Computed values

compound & case & functional & remark & result \\
\hline
hydroxylated m-HfO$_{2}$($\bar{1}$11) with 2.3 terminal and 2.3 bridging OH groups per nm² & band of the skeletal bend at Hf bonded to F and six O (mixed with the Hf-O stretch of OH bonded to two Hf; skeletal bend at OH bonded to two Hf; the 4th highest in wavenumber of 4 such; one mode per cell) at the reacting site after the step O-H* + WF6 → O-WF5* + HF, 1.3 nm² cell & DFT (PBEsol) & not checked against measurements; the product may have lower forms; less sure, as it couples to atoms that were held & infrared intensity (per cell, field normal to the surface) 0.3 km/mol \\
amorphous InGaZnO$_{4}$ surface with an OH density of 6.9 nm⁻² & reaction O-H* + TiCl4 → O-TiCl3* + HCl (first ligand exchange), 1.16 nm² cell & rev-vdW-DF2//r2SCAN+rVV10 & not checked against measurements; one patch of a glass that a learned potential made & reaction energy (from the separated reactants to the separated products, at the best site found) -0.90 eV \\